crystal  space group  case  theory  remark  result  observed
Ba2YMn4O8  Cmmm  -  r²SCAN  -  magnetic moment per atom 1.2 Bohr magnetons per atom  -
L10 titanium aluminide  -  -2.4% biaxial strain in the (100) plane  MACE-MPA-0 (machine-learned potential)  -  mean atomic volume 16 Å³ per atom  -
copper cobalt tin sulfide (Cu2CoSnS4)  #42  -1% biaxial strain in the (001) plane  SCAN  -  calculated band gap 0.2 eV  -
sodium tin tungsten oxide (Na2SnWO6)  #148  -  PBEsol  -  orientationally averaged effective hole mass (harmonic average) 3.029 mₑ  -
SnGe2S3  P4/mmm  -  r²SCAN  -  mean atomic volume 21 Å³ per atom  -
Si3C  R3m  -4.5% uniaxial strain along [1-100]  LDA  -  mean atomic volume 13 Å³ per atom  -
beryllium cadmium zinc selenide (BeCd2ZnSe4)  #6  -  PBE  -  average Be-site bond length (4 nearest neighbors) 2.341 angstrom  -
YPdGe  F-43m  -  PBE  -  E_f -0.8 eV per atom  -
Pb3Si3N8  #5  -  PBEsol  -  average Pb-site bond length (4 nearest neighbors) 2.135 angstrom  -
Ti3SnS8  -  sheet  PBEsol  -  workfunction 6.0 eV  -
Si8Ge3C3Sn2  #156  +2% uniaxial strain along [0001]  PET-OMat-S (machine-learned potential)  -  mean atomic volume 19 Å³ per atom  -
chromium aluminum boride (CrAl2B6)  #166  -  MACE-MPA-0 (machine-learned potential)  without LO-TO splitting  top zone-centre optical mode 856 cm-1  -
Ti3W3Ir2  Pmm2  -1.2% biaxial strain in the (001) plane  r²SCAN  -  longest center-to-vertex distance in the Ti coordination polyhedron 3.062 angstrom; out-of-plane strain normal to (001) 0.721 %  -
Sr2HfSnO6  I4/m  -  PBEsol  -  effective mass of electrons 0.38 mₑ  -
hafnium diselenide (HfSe2)  -  2D slab  PBEsol  -  IP 5.5 eV  -
Ni  Fm-3m  -  PBEsol  -  density 9.372 g/cm3; mean nearest-neighbor separation 2.450 angstrom; unit cell dimension a 3.465 angstrom; average Ni-site bond length (12 nearest neighbors) 2.450 angstrom  density 8.9 g/cm³ (cubic, 293 K), a = 3.5 Å (fcc, 298 K)
Sc2MgSnO6  P-6m2  -  MACE-MPA-0+D3(BJ) (machine-learned potential)  -  mean atomic volume 12 Å³ per atom  -
hafnium cobalt germanide (HfCoGe)  #62  -  PBE  -  magnetic moment per atom 0.0 Bohr magnetons per atom  -
gallium aluminum arsenide (GaAlAs2)  #156  +2.4% biaxial strain in the (0001) plane  GW (G₀W₀@PBEsol)  -  calculated minimum vertical band gap 1.258 eV  -
LiYZr2O6  Amm2  -  SevenNet-0 (machine-learned potential)  -  E_f -3.1 eV per atom  -
Zn2SSe  P3m1  at 3 GPa  LDA  -  mean atomic volume 19 Å³ per atom  -
Mg3Hg3Se5S  #8  +1.5% biaxial strain in the (001) plane  PBE  -  unit cell dimension a 7.591 angstrom; b 13.15 angstrom; unit cell dimension c 7.328 angstrom; density 5.326 g/cm3; mean nearest-neighbor separation 2.590 angstrom; d_min(Mg–first shell) 2.479 angstrom  -
GeSb2Te4  I-4m2  on the lattice of SnSb2Te4  PBE  -  calculated band gap 0.0 eV  -
niobium tungsten silicide (NbWSi4)  #38  -  r²SCAN  -  mean density of states in a window of roughly ±0.2 eV centred on EF 0.532 states/eV per atom  -
zirconium titanium iodide (ZrTiI8)  #5  -1% biaxial strain in the (100) plane  SevenNet-l3i5+D3(BJ) (machine-learned potential)  -  mean atomic volume 37 Å³ per atom  -
intermetallic CdPdAl2  #225  -  PBEsol  -  lowest optical phonon frequency at Γ (imaginary shown as negative) 54.12 cm-1  -
MoGeSi  #107  -  r²SCAN  -  E_f -0.3 eV per atom  -
YBiSbO4Br  #139  -0.75% biaxial strain in the (001) plane  PET-OMat-S (machine-learned potential)  -  lowest optical phonon frequency at Γ (imaginary shown as negative) 60.02 cm-1  -
Rb2NaSbI6  #123  on the lattice of Rb2AgSbI6  PBE+D3(BJ)  -  calculated band gap 0.0 eV  -
HfP2S6  Fdd2  -  PBEsol  -  mean atomic volume 27 Å³ per atom  -
copper(I) bromide (CuBr)  #216  on the lattice of CuCl  HSE06+D3(BJ)  -  calculated band gap 2.3 eV  unstrained CuBr (F-43m): band gap 3.08 eV (direct)
Ag2ClBr  #129  -  HSE06@PBE  -  calculated minimum vertical band gap 3.647 eV  -